Calculated properties

PBEsol predicts that the (001) surface of In1 N3 Sc2 [Immm, orthorhombic] (slab thickness = 9.6 Å) has an average distance from each atom to its closest neighbor of 2.135 Å, a z$_{max}$ − z$_{min}$ of the slab's atomic positions of 8.037 Å and a closest atom–atom distance of 2.105 Å.

PBE predicts that InSc2GaO6 [R3] (remark: doubtful: it includes the strain energy of another functional's geometry) has an alloy formation enthalpy from the R3 parent compounds InGa$_{3}$O$_{6}$ and InSc$_{3}$O$_{6}$ of 18.88 meV per atom.

PBE gives neutral V$_{Te}$ (site 2 of 3) in Cd5 Hg1 S3 Te3 [Pm, monoclinic] (supercell size: 24 atoms) a mean radial shift ⟨Δr⟩ of the defect's first neighbours (negative if inward) of -0.145 Å and a maximum host-atom displacement of 0.805 Å.

PET-OMat-S+D3(BJ) (machine-learned potential) predicts that an atomically thin sheet of In2 S1 Se1 [P3m1, trigonal] (layer number N = 1) has a cleavage energy E$_{cl}$ of 0.30 J/m².